A neutral vacant Ag site in CuAu-ordered InAgSe<sub>2</sub> (Ag-rich) was studied in r²SCAN+rVV10, where its E<sub>f</sub> equals 0.5 eV.

Within r²SCAN+D4, TaSc<sub>2</sub>S<sub>6</sub> [C2/m, No. 12] is found to have a cell volume per atom of 22 Å3/atom.

Within DFT (r2SCAN), V<sub>4</sub>Ag<sub>2</sub>SrO<sub>12</sub> (1 1 1) [P4/nbm, No. 125] is found to have an ionization potential of 6.8 eV.

Zn9In14Te6Se24 [C2] was studied in r²SCAN+rVV10, where its density equals 5.36 g/cm3, its ΔE vs. competing phases equals 55 meV per atom and its cohesive energy equals 3.11 eV atom⁻¹.

SF<sub>8</sub> [Cmcm, No. 63] was studied in r²SCAN+rVV10, where its density equals 2.64 g/cm3 and its cohesive energy equals 2.66 eV atom⁻¹.

CuIrNi<sub>4</sub>NbTe<sub>2</sub> (1 0 0) [C2/m, No. 12] (no spin) was studied in DFT (r2SCAN), where its surface energy equals 0.3 J m-2.

Within r²SCAN+rVV10, BiCsTe<sub>2</sub> (01-12) [P-3m1, No. 164] is found to have a surface energy of 0.3 J m-2.

ZnLaSrSbO<sub>6</sub> [P2<sub>1</sub>, No. 4] was studied in DFT (r2SCAN), where its modulus of elasticity in shear equals 62 GPa and its Young's modulus E equals 164 GPa.